First-principles data

Ca<sub>4</sub>S<sub>3</sub> (11-20) (space group R-3m, rhombohedral), 9.9 Å thick film by r2SCAN+D3(BJ)-ATM => average DOS within approximately ±0.2 eV of the Fermi level 0.314 states/eV per atom
Pd2AuIn (space group P4/mmm), Ni substituting for Au, 1 in 8 by PET-OMat-S (machine-learned potential) => substitution energy E<sub>sub</sub> 0.60 eV
KBiSTe (11-20) (space group R3m, rhombohedral), 8.6 Å thick film by hybrid DFT (HSE06) => E<sub>vac</sub> − E<sub>CBM</sub> 2.52 eV
Ta<sub>3</sub>Nb (space group P4/mmm, tetragonal), neutral Ta monovacancy (V<sub>Ta</sub>) (next to 8 Ta), Ta-rich limit, 32-atom supercell by mBEEF (remark: doubtful: it includes the strain energy of another functional's geometry) => E<sub>f</sub> 3.38 eV
MnFe<sub>2</sub>Co<sub>8</sub>Ni (010) (space group Cmm2, orthorhombic), 10.5 Å thick film by HSE12 => workfunction 3.93 eV
FeGa (space group R-3m, rhombohedral) by DFT (PBEsol) => formation energy -0.19 eV/atom
TiMn<sub>4</sub>Sn (space group F-43m, cubic), neutral Sn on the Ti site (Sn<sub>Ti</sub>), calculated in a cell of 24 atoms by DFT (PBEsol) => average DOS within approximately ±0.4 eV of the Fermi level 1.250 states/eV per atom, spin polarisation in the vicinity of the Fermi level 30.18 %, total spin moment per cell 12.46 Bohr magnetons, largest local spin magnetic moment μ<sub>spin</sub> 0.858 Bohr magnetons
La<sub>2</sub>PbI<sub>2</sub> (space group R-3m, rhombohedral), sheet, 2-layer by rVV10 => cleavage energy E<sub>cl</sub> 0.27 J m-2
ScInCrF6 (space group C2), (100) surface, 8.7 Å film by DFT (r2SCAN) => ionization energy 5.23 eV
SrCa<sub>3</sub>Ag<sub>8</sub>Al<sub>8</sub> (space group I4mm, tetragonal) by HISS => calculated bandgap 0.00 eV
rock salt SrO, Ca replacing Sr (Ca<sub>Sr</sub>), substitution level 1/16 by DFT (PBEsol) => substitution energy E<sub>sub</sub> -0.26 eV
Bi<sub>2</sub>AsSe (space group R-3m, rhombohedral) by MACE-MPA-0 (machine-learned potential) (remark: doubtful: it relaxed to a cell whose proportions differ from the given one's by over 8%) => elastic stiffness constant C<sub>44</sub> 38.12 GPa, Poisson's ratio (Hill) 0.359, longitudinal acoustic velocity (polycrystalline average) 3.115 km/s, isotropic aggregate V<sub>S</sub> 1.461 km/s, elastic Debye temperature θ<sub>D</sub> 160.9 K
Sr<sub>2</sub>Sb<sub>2</sub>Te (100) (space group I4/mmm, tetragonal), 6.4 Å thick film by hybrid DFT (HSE06) => workfunction 3.83 eV
K<sub>6</sub>O<sub>2</sub>Se (space group P-31m, trigonal) by HISS+SOC => calculated bandgap 2.51 eV
Mg<sub>14</sub>YSc (space group P4/mmm, tetragonal) by PET-MAD-S 1.6 (machine-learned potential) => compression modulus 35 GPa
La<sub>2</sub>Pd<sub>4</sub>InGe<sub>3</sub> (space group P-4m2, tetragonal) by DFT (r2SCAN) => unit cell dimension a 4.377 Å, c-axis lattice parameter 10.55 Å